1. Sc5RhIn4 (110) (space group P4/mmm), film 8.9 angstroms in thickness: PBEsol WF 3.85 eV